a collision-limit estimate on ωB97M(2)//PBE0-D3(BJ) run on gas-phase reaction MnCl2 → MnCl + Cl (remark: not checked against measurements) finished: upper-bound log10 k(p→∞) at 200 °C, with k in s⁻¹ = -31.3, upper-bound log10 k(p→∞) at 300 °C, with k in s⁻¹ = -22.9, upper-bound log10 k(p→∞) at 400 °C, with k in s⁻¹ = -17.0
a collision-limit estimate on ωB97M-V//PBE0-D3(BJ) run on the gas-phase reaction Ga(NCO)3 → Ga(NCO)2 + NCO (remark: not checked against measurements) finished: upper-bound log10 k(p→∞) at 200 °C, with k in s⁻¹ = -26.1, upper-bound log10 k(p→∞) at 300 °C, with k in s⁻¹ = -18.2, upper-bound log10 k(p→∞) at 400 °C, with k in s⁻¹ = -12.7
a collision-limit estimate on ωB97M-V//PBE0-D3(BJ) run on the gas-phase reaction InMe2(NHEt) → InMe2 + NHEt (remark: not checked against measurements) finished: upper-bound log10 k(p→∞) at 200 °C, with k in s⁻¹ = -13.0, upper-bound log10 k(p→∞) at 300 °C, with k in s⁻¹ = -7.3, upper-bound log10 k(p→∞) at 400 °C, with k in s⁻¹ = -3.4
a collision-limit estimate on ωB97M-V//PBE0-D3(BJ) run on the gas-phase reaction [CaF2]2 → 2 CaF2 (remark: not checked against measurements) finished: upper-bound log10 k(p→∞) at 200 °C, with k in s⁻¹ = -11.0, upper-bound log10 k(p→∞) at 300 °C, with k in s⁻¹ = -5.9, upper-bound log10 k(p→∞) at 400 °C, with k in s⁻¹ = -2.3